| formula | symmetry | system | method | remark | result |
|---|---|---|---|---|---|
| open-framework Si (Si24) | - | Be on a lattice site (BeSi) (site 2 of 3), 1.67% Be | WC | - | net spin magnetisation per cell 0.000 μB; maximum spin magnetic moment on a single atom 0.000 μB |
| Mg3Y3CuSi2 | P-62m | Hf substituting for Y, 1 in 9 | HSE | - | N(E) within ~0.4 eV of E$_{F}$ 0.318 states/eV per atom |
| Sr2CoReO6 | P21/c | neutral Co-on-Sr antisite, 40-atom cell | r2SCAN+rVV10 | not the ground state; doubtful | net spin magnetisation per cell 11 μB; maximum spin magnetic moment on a single atom 2.588 μB |
| PdTl$_{2}$ | I4/mcm, #140 | Cd-for-Pd substitution (CdPd), 1 in 8 | r²SCAN | - | substitution energy 0.85 eV |
| LaYNiCu | Amm2, #38 | neutral vacancy on the Y sublattice (VY), 24-atom cell, from the pure elements | LDA | doubtful: it includes the strain energy of another functional's geometry | E$_{f}$ 2.76 eV |
| Co$_{5}$IrCu$_{2}$Al$_{6}$ | Pm, #6 | - | r²SCAN | doubtful | formation energy referenced to the R3m phases of Co$_{3}$CuAl$_{3}$ and Ir$_{3}$CuAl$_{3}$ -21.03 meV atom⁻¹ |
| Ba$_{2}$NF | R$\bar{3}$m, #166 | (10$\bar{1}$0) facet, 10.2 Å film | GGA-PBEsol | - | γ$_{surf}$ 0.71 J/m2 |
| CrTaC2 | P4/mmm | (110) surface, 6.5 Å film | GGA-PBEsol | - | N(E) within ~0.2 eV of E$_{F}$ 0.728 states/eV per atom; spin polarization P close to the Fermi level 46.36 %; maximum spin magnetic moment on a single atom 1.767 μB |
| ordered NaBr$_{0.75}$Cl$_{0.25}$ | Pm$\bar{3}$m, #221 | - | rev-vdW-DF2 | - | calculated energy band gap 4.31 eV |
| Ta$_{3}$V$_{2}$Mo$_{3}$ | Immm, #71 | (010) facet, 9.0 Å film | HSE | - | calculated energy band gap 0.00 eV |
| Ag2ZnIn2S5 | Cm | (010) surface, 6.0 Å film | r²SCAN | - | mean nearest-neighbour distance 2.369 angstrom; distance between the top and bottom atomic planes of the slab 4.585 angstrom; shortest interatomic distance 2.211 angstrom |
| ThS2 | Fm-3m | - | HSE | - | calculated maximum gap around the Fermi energy 3.348 eV; calculated HOMO-LUMO gap 3.348 eV |
| Zr$_{4}$NbZn$_{5}$ | P4/mmm, #123 | neutral vacancy on the Zn sublattice (VZn) (site 1 of 3), 40-atom cell | r2SCAN+SOC | - | N(E) within ~0.4 eV of E$_{F}$ 0.645 states/eV per atom |
| HfVO$_{4}$ | P2/c, #13 | (010) facet, 10.2 Å film | r²SCAN | - | magnetic moment 0.17 μB per atom |
| CuAs$_{2}$Se | P3m1, #156 | ultrathin sheet, 1 layer | r2SCAN+D3(BJ) | - | mean nearest-neighbour distance 2.359 angstrom; vertical height h between the lowest and highest atoms 4.362 angstrom; cell parameter a 3.750 angstrom |
| Sc2Pd3Al | P-3m1 | neutral Al-on-Pd antisite (next to 1 Al, 6 Pd and 7 Sc), 48-atom cell, from the pure elements | HSE | doubtful: it includes the strain energy of another functional's geometry | E$_{f}$ 1.11 eV |